{"formula": "hexagonal LaPt₂Ga", "sg": "P6₃/mmc", "xc": "SevenNet-0 (machine-learned potential)", "lowest Γ-point phonon frequency excluding acoustic modes (imaginary reported as negative) [cm-1]": 39.08}
{"formula": "Ti2Nb2MoNi", "sg": "P4mm", "xc": "SevenNet-l3i5 (machine-learned potential)", "lowest Γ-point phonon frequency excluding acoustic modes (imaginary reported as negative) [cm-1]": 64.80}
{"formula": "TiZnMg2", "sg": "P4/mmm", "xc": "DFT (PBEsol)", "lowest Γ-point phonon frequency excluding acoustic modes (imaginary reported as negative) [cm-1]": 146.1}
{"formula": "rhombohedral GdCuAl₄Ge₂", "sg": "R3̄m", "xc": "SevenNet-l3i5 (machine-learned potential)", "lowest Γ-point phonon frequency excluding acoustic modes (imaginary reported as negative) [cm-1]": 51.54}
{"formula": "rhombohedral ordered Hg₀.₄Zn₀.₆Se₀.₆Te₀.₄", "sg": "R3m", "xc": "Stillinger-Weber (force field)", "lowest Γ-point phonon frequency excluding acoustic modes (imaginary reported as negative) [cm-1]": 26.79}
{"formula": "tetragonal MnWB", "sg": "P4/mbm", "xc": "DFT (r2SCAN)", "remark": "doubtful", "lowest Γ-point phonon frequency excluding acoustic modes (imaginary reported as negative) [cm-1]": 136.8}
{"formula": "hexagonal manganese silicon nitride", "sg": "P6₃/mmc", "xc": "DFT (PBEsol)", "remark": "not the ground state", "lowest Γ-point phonon frequency excluding acoustic modes (imaginary reported as negative) [cm-1]": 111.2}
{"formula": "CuAu-ordered GaP₀.₅As₀.₅", "case": "(001) biaxial strain, ε∥ = +2%, ε⊥ = 0", "xc": "DFT (PBEsol)", "lowest Γ-point phonon frequency excluding acoustic modes (imaginary reported as negative) [cm-1]": 91.05}